At the RS-DDH level, AuSr2As [Fm-3m] shows a theoretical VBM–CBM gap of 0.70 eV.
At the PBEsol level, In5AuSc [P4/mmm] shows a room-temperature resistivity of 27.8 μΩ cm.
According to r2SCAN, Lu2S [P63mc] has a ρ_calc of 9.036 g cm⁻³, a mean nearest-neighbour distance of 2.676 Å, a unit-cell parameter a of 3.649 Å, a c-axis lattice parameter of 12.18 Å and a mean bond length between the Lu site and its 3 nearest neighbours of 2.676 Å.
At the r2SCAN-L level, MoRbSeO6 [P312] (remark: doubtful: a missing or small moment may come from starting with too little spin, or none) shows a theoretical VBM–CBM gap of 0.00 eV.
According to PBEsol, Ir4Ti3HfY2 [C222] (uniaxial strain ε = -0.8% along [100]) has a volume per atom of 19.3 Å3/atom.
According to LDA, AgF (silver(I) fluoride) [P63/mmc] (+2.4% isotropic strain within the (0001) plane) (remark: doubtful: it relaxed to a cell whose proportions differ from the given one's by over 8%) has a DOS near E_F (about ±0.2 eV) of 0.351 states/eV per atom, a mean Fermi velocity ⟨v_F⟩ of 1.464 10⁵ m/s, an E_strain of 2.932 meV per atom and an average in-plane normal stress (+ tensile, − compressive) of 1.743 GPa.
At the N12 level, CuScLa2 [P4mm] shows a mean Fermi velocity ⟨v_F⟩ of 2.284 10⁵ m/s, an orientationally averaged unscreened plasma frequency of 3.458 eV, an intraband plasma frequency ω_p (E ∥ ab) of 3.738 eV, a bare c-axis plasma frequency ω_p,c of 2.816 eV, a (ρλ)_avg over directions of 12.71 10⁻¹⁶ Ω m² and an ab-plane ρ × λ of 11.01 10⁻¹⁶ Ω m².
According to PBEsol, SnHf2SiO8 [C2/m] has a harmonic average of the effective mass of holes over crystal directions of 1.869 m_e, a G_Hill of 114.4 GPa, a VRH Young's modulus of 292.9 GPa, an isotropic aggregate V_S of 3.814 km/s and an elastic Debye temperature θ_D of 566.9 K.
At the HSE06 level, NbWSiC3 [P3m1] (+1.6% biaxial strain in the (10-10) plane) shows a theoretical VBM–CBM gap of 0.00 eV.
According to MS0, RuTa3 [Immm] has a DOS near E_F (about ±0.2 eV) of 0.515 states/eV per atom and a mean Fermi velocity ⟨v_F⟩ of 5.483 10⁵ m/s.
According to rSCAN, ZnNb2Ti3 [Cmmm] has a theoretical VBM–CBM gap of 0.00 eV.
At the RPA@r2SCAN level, MgZrIrCo [F-43m] shows an E_form of -0.49 eV/atom.